r2SCAN+U gives Mn2InSbO6 (space group P-1) a volume of 12.6 Å^3/atom.
r2SCAN+rVV10 predicts that the (100) facet of Al23VTe14S22 (space group P1) has a γ_surf of 0.62 J/m^2.
r2SCAN meta-GGA predicts that NaPd3AsP5 (space group C2/c) has a volume of 17.6 Å^3/atom.
r2SCAN meta-GGA gives H in an interstitial position (H_i) in GaAl2As3 (space group Cc) a binding energy of a single interstitial H atom of -1.95 eV, a relaxation volume of one H interstitial of -0.1 Å³ and a change in total magnetic moment of the cell on adding one H atom of 0.00 μ_B.
r2SCAN meta-GGA predicts that Fe2SiB2 (space group P4/mbm) has a bulk modulus B of 254 GPa.
r2SCAN meta-GGA predicts that Ti4Co9Al3 (space group Pm-3m) has a bulk modulus B of 172 GPa.
r2SCAN meta-GGA gives the (11-21) surface of ThTc3B2 (space group P6/mmm) a workfunction of 3.83 eV.
r2SCANh gives Pb15PtZr4Ti12O48 (space group Cm) a net magnetization of 0.00 μ_B/atom.